DFT results

Crystal; Space group; Case; Method; Remark; Result; experimental value
CIn2Te; R3m, No. 160; (0001)-plane biaxial strain: +2%; DFT-PBEsol; -; "density of states within about 0.2 eV of the Fermi energy 0.017 states/eV per atom; E_strain 7.661 meV atom⁻¹; half-trace of the in-plane stress tensor (compression negative) 2.478 GPa"; -
δ′-NNb; P6_3/mmc, No. 194; initialized in the P63/mmc phase; PET-OMAD-S (machine-learned potential); -; enthalpy of formation -1.34 eV atom⁻¹; NNb (phase not stated): formation enthalpy = -56.2 kcal/mol (298 K)
GeS4Sb2; -; nanosheet, isotropic in-plane strain of +1%; SCAN; doubtful; ionization energy 6.29 eV; -
C3N3Ru2Ta4; P-62m, No. 189; (10-10)-plane biaxial strain: +1.5%; DFT-PBE; -; "E_strain 9.926 meV atom⁻¹; half-trace of the in-plane stress tensor (compression negative) 9.352 GPa"; -
ordered In0.75Ga0.25Sb; Cm, No. 8; -; DFT-PBE; -; bulk modulus 38 GPa; -
GeN4OSeSi3; P1, No. 1; P1 atomic arrangement with 38% mixed pairs; DFT-r2SCAN; doubtful: it includes the strain energy of another functional's geometry; relative energy vs. the P1 ordering with 46% heteroatomic pairs 5.420 meV atom⁻¹; -
HfZrN2; P-6m2; +0.75% biaxial strain in the (10-10) plane; PET-OMat-S (machine-learned potential); -; mean atomic volume 12.1 Å³ per atom; -
orthorhombic La2O7Ti2; Cmc2_1, No. 36; -; DFT-PBEsol; doubtful; orientationally averaged effective hole mass (harmonic average) 3.884 m0; -